Simulation summary

Crystal  Space group  Theory  Energy of mixing from Ba2HgAs2 and Ba2HgP2 in the Cmc21 structure [meV/atom]
Hg<sub>2</sub>Ba<sub>4</sub>As<sub>3</sub>P  Cm, #8  PBEsol  -2.183